First-principles data

Formula	System	Method	Remark	Result
amorphous Ga-Zn oxide (Ga:Zn = 5:1)	Ga atom (bonded to 4 O and 1 H; to 4 O without the defect; 1.71 Å from the defect) at interstitial H (charge -1; as H on metal; nearest metals Ga at 1.6 Å, Ga at 1.7 Å, Ga at 2.8 Å, Ga at 3.0 Å and Ga at 3.1 Å)	HSE06 on r2SCAN geometries	such values missed their lab check; a learned potential made the glass; usually not the lowest form at this charge	C_Q (e²qQ/h) of ⁷¹Ga 17.9 MHz
amorphous In-Ga-Zn-O (In:Ga:Zn = 2:3:1)	Ga atom (bonded to 4 O; 3.49 Å from the defect) at an O vacancy (charge +2; the missing O was bonded to 1 In and 2 Ga; nearest metals Ga at 2.0 Å, In at 2.0 Å, Ga at 3.0 Å, Ga at 3.1 Å and Ga at 3.5 Å)	r2SCAN meta-GGA	such values missed their lab check; a learned potential made the glass	C_Q (e²qQ/h) of ⁷¹Ga 20.9 MHz; electric field gradient asymmetry parameter 0.57
a-In-Ga-O (cation ratio In:Ga = 2:1)	Ga atom (bonded to 5 O at 1.84 to 2.03 Å), defect-free, quenched sample 3	r2SCAN with semicore states	such values missed their lab check; a learned potential made the glass	C_Q (e²qQ/h) of ⁷¹Ga -17.9 MHz
a-In-Ga-O (cation ratio In:Ga = 1:5)	Ga atom (with a share of the trapped electrons; neighbours O at 1.86, 1.90 and 1.96 Å; nearest metal Ga at 2.62 Å; 1.41 Å from the defect) at an O vacancy (charge 0; the missing O was bonded to 1 In and 2 Ga; nearest metals Ga at 1.3 Å, Ga at 1.4 Å, In at 2.6 Å, Ga at 3.3 Å and In at 3.7 Å)	LAK on r2SCAN geometries	such values missed their lab check; a learned potential made the glass	C_Q (e²qQ/h) of ⁷¹Ga -24.8 MHz; electric field gradient asymmetry parameter 0.52
amorphous Ga-Zn oxide (Ga:Zn = 2:1)	Ga atom (bonded to 4 O at 1.83 to 1.89 Å), defect-free, quenched sample 8	r2SCAN with semicore states	such values missed their lab check; a learned potential made the glass	C_Q (e²qQ/h) of ⁷¹Ga 21.0 MHz
amorphous In-Ga-Zn-O (In:Ga:Zn = 4:1:1)	Ga atom (bonded to 5 O; 3.24 Å from the defect) at an O vacancy (charge 0; the missing O was bonded to 3 In and 1 Zn; nearest metals In at 1.9 Å, In at 2.2 Å, Zn at 2.5 Å, In at 2.6 Å and Ga at 3.2 Å)	HSE06 on r2SCAN geometries	such values missed their lab check; a learned potential made the glass	C_Q (e²qQ/h) of ⁷¹Ga -17.7 MHz
amorphous Ga2O3	Ga atom (bonded to 4 O; 2.75 Å from the defect) at an O vacancy (charge +2; the missing O was bonded to 3 Ga; nearest metals Ga at 1.9 Å, Ga at 2.4 Å, Ga at 2.7 Å, Ga at 3.0 Å and Ga at 3.2 Å)	r2SCAN meta-GGA	such values missed their lab check; a learned potential made the glass	C_Q (e²qQ/h) of ⁷¹Ga -9.4 MHz; electric field gradient asymmetry parameter 0.64
amorphous In-Ga oxide (In:Ga = 1:2)	Ga atom (bonded to 4 O; 2.60 Å from the defect) at interstitial H (charge +1; as a hydroxyl; nearest metals Ga at 2.6 Å, Ga at 2.6 Å, Ga at 2.7 Å, Ga at 3.1 Å and In at 3.3 Å)	LAK on r2SCAN geometries	such values missed their lab check; a learned potential made the glass; includes a lasting rearrangement of the glass	C_Q (e²qQ/h) of ⁷¹Ga -28.3 MHz
amorphous In-Ga-Zn-O (In:Ga:Zn = 1:4:1)	Ga atom (bonded to 4 O; 2.87 Å from the defect) at interstitial H (charge -1; as H on metal; nearest metals Ga at 1.6 Å, Zn at 1.8 Å, Ga at 2.8 Å, Ga at 2.9 Å and Ga at 3.0 Å)	r2SCAN meta-GGA	such values missed their lab check; a learned potential made the glass; usually not the lowest form at this charge	C_Q (e²qQ/h) of ⁷¹Ga 12.2 MHz; electric field gradient asymmetry parameter 0.84